Task: estimate the hybrid DFT (HSE06) result for interstitial O in amorphous InGaZnO4 (at a site where it rests at charge 0 as a peroxide ion, with O bonded to In at 2.24 Å, In at 2.25 Å, In at 2.30 Å, and O bonded to Ga at 2.09 Å, Ga at 2.32 Å) (remark: a learned potential made the glass; not checked against measurements, and a related check on crystals missed; the RPA puts such levels lower in energy; one site in one model).
Answer: (0/−2) thermodynamic transition level below the conduction band edge 1.06 eV

Task: estimate the harmonic transition-state theory on optB88-vdW//rev-vdW-DF2 result for the decomposition of chemisorbed or physisorbed CH2NH2 to surface-bound CHNH2 and H on Co/Si-terminated CoSi2(110) (remark: the same calculation in rev-vdW-DF2 missed its lab check on barriers).
Answer: 200 °C forward rate constant, log10(k/s⁻¹) 1.3, 300 °C forward rate constant, log10(k/s⁻¹) 3.4, 400 °C forward rate constant, log10(k/s⁻¹) 4.8 and 300 °C reverse rate constant per site at unit coverages, log10(k/s⁻¹) 6.0